## Ti3NbSi4 (Pmmm), +1% biaxial strain in the (001) plane, indexed on the ordered cell
r²SCAN+rVV10 results
DOS within ~0.4 eV of EF: 0.551 states/eV per atom

## bunsenite (nickel monoxide), neutral O-site vacancy (V_O), simulation box of 32 atoms
GGA-PBE results
remark: doubtful
DOS within ~0.4 eV of EF: 1.089 states/eV per atom